Calculated properties

formula; space group; system; functional; refractive index at 589 nm with excitons; experimental value
Ge2N2O; Cmc21; -2% uniaxial strain along [010]; HSE06+BSE; 2.112; Ge2N2O (phase not stated): refractive index 1.8 (film, GeO2 layer nitrided by long ammonia anneal)